According to LDA, the (010) surface of monoclinic Cu2GeS3 (Cc) (11.3 Å film) (remark: doubtful: it includes the strain energy of another functional's geometry) has a surface energy of 0.6 J/m².

At the GGA-PBEsol level, a (0001)-oriented surface of AgLi₃ (P6₃/mmc, hexagonal) (7.0 Å film) shows a mean distance to the nearest neighbour of 2.745 Å, a distance between the film's outermost nuclei of 4.556 Å and a shortest distance between two atoms of 2.667 Å.

At the PET-OMat-S (machine-learned potential) level, Cd₂HgS₆Zn₃ (P1, triclinic) shows a bulk modulus of 59 GPa.

At the r²SCAN level, Cl₂Cs₂F₄Si (I4/mmm, tetragonal) shows a mean electron mass of 0.51 electron masses.

At the GGA-PBEsol level, MoN₃TaW (R3, rhombohedral) shows a density of states within about 0.4 eV of the Fermi level of 0.469 states/eV per atom.

According to revPBE, a (010)-oriented surface of MoPt2-type Pt₂V (Immm, orthorhombic) (5.7 Å film) has a density of states within about 0.2 eV of the Fermi level of 1.466 states/eV per atom.

At the r²SCAN level, CGe₂Si (Pmn2₁, orthorhombic) shows a lattice constant a of 3.105 Å, a lattice constant b of 8.010 Å, a lattice constant c of 4.862 Å, a density of 5.090 g/cm³, a mean distance to the nearest neighbour of 2.069 Å and a mean distance from Ge to its nearest neighbour of 2.270 Å.

At the HSE06 level, a neutral nitrogen interstitial in GaInN₃Sc (Imm2, orthorhombic) (under -2.4% of biaxial strain in the (001) plane ({001} on the underlying tetragonal axes), 30-atom cell) shows a calculated gap between filled and empty levels of 1.645 eV, a net spin moment of the cell of 1 μB and a largest spin moment on one atom of 0.267 μB.